{"formula": "pristine Al(111) after an uptake of 10.9 O atoms nm⁻²", "case": "recoil ejection of Al from the surface, kick along the outward normal to the Al atom, which has 9 Al-Al and 3 Al-O bonds to the surface and lies 0.68 Å below the highest atom, 0.83 nm² cell at 0 K, one trajectory after a recoil of 9.519 eV", "xc": "r²SCAN molecular dynamics", "outward normal displacement of Al at t = 55.05 fs [Å]": 3.57, "outward normal displacement of Al at t = 66.6 fs [Å]": 4.01, "outward normal displacement of Al at t = 83.52 fs [Å]": 4.53, "outward normal displacement of Al at t = 104.52 fs [Å]": 5.07}